Simulation summary

## tetragonal ordered Hf0.5Zr0.5Li (#99)
PBEsol results
bulk modulus K: 33 GPa

## monoclinic Li6YLuP4 (lithium yttrium lutetium phosphide) (#12)
PET-OMAD-S (machine-learned potential) results
atomic volume: 15 Å^3/atom

## tetragonal intermetallic Ti4PtCu (#123)
r²SCAN+SOC results
electronic DOS in a window of about ±0.2 eV centered on the Fermi energy: 0.654 states/eV per atom

## tetragonal Mg3BN3 (#123)
r²SCAN results
cell parameter a: 3.077 angstrom
lattice constant c: 7.846 angstrom
ρ_calc: 2.811 g cm⁻³
mean nearest-neighbour (NN) spacing: 1.749 angstrom
d_min(Mg–first shell): 2.016 angstrom
distance from Mg to its farthest first-shell neighbor: 2.248 angstrom
lab value: Mg3BN3 (hexagonal, Mg3BN3(I), low-pressure phase, P63/mmc): density = 2.39 g/cm³

## L12 Mn3Ge, ε_[001] = -2.4%, uniaxial
r²SCAN results
frequency of the lowest Γ-point optical mode (negative values denote imaginary frequencies): 179.2 cm-1

## Pt3TeS2Se3 (Cm), -1% uniaxial strain along [010]
r²SCAN+D3(BJ) results
frequency of the lowest Γ-point optical mode (negative values denote imaginary frequencies): 67.45 cm-1

## triclinic Li2CaMgBr4Cl2 (#1)
r²SCAN+D3(BJ) results
electron band mass: 0.37 mₑ

## rhombohedral YScAl2N4 (yttrium scandium aluminum nitride) (#160), (10-10) biaxial strain, ε = -0.8%
r²SCAN results
out-of-plane strain ε_⊥ for the (10-10) orientation: 0.552 %

## tetragonal AgBiF4 (silver bismuth fluoride) (#141), (001) biaxial strain, ε = +0.8%
PET-MAD-S 1.6 (machine-learned potential) results
atomic volume: 15 Å^3/atom

## tetragonal intermetallic Ni2CuIn (#139)
SevenNet-0 (machine-learned potential) results
remark: without LO-TO splitting
top zone-centre optical mode: 231 cm-1

## orthorhombic ordered HfPTe0.5Se0.5 (#44)
PBEsol results
atomic volume: 19 Å^3/atom

## tetragonal CaCoGeSi2 (#107)
mBEEF results
electronic DOS in a window of about ±0.2 eV centered on the Fermi energy: 0.386 states/eV per atom

## tetragonal ordered AgIn0.5Al0.5Te2 (#82)
rVV10 results
remark: doubtful: it includes the strain energy of another functional's geometry
ΔH_f: -0.3 eV per atom

## HfZrTiTe6 (P3m1)
vdW-DF3-opt2 results
atomic volume: 29 Å^3/atom

## Cs4Cu4Te3Se (Cm), -1.5% uniaxial strain along [100]
PBEsol+D3 results
strain energy: 0.557 meV/atom
axial stress under uniaxial loading (tensile positive): -0.312 GPa

## monoclinic intermetallic Y2ScPt6Pd3 (#12)
r²SCAN results
ρ_calc: 14.18 g cm⁻³
mean nearest-neighbour (NN) spacing: 2.821 angstrom
cell parameter a: 10.00 angstrom
cell parameter along the b axis: 5.708 angstrom
lattice constant c: 7.023 angstrom
angle between the a and c axes of the conventional cell: 90.94 deg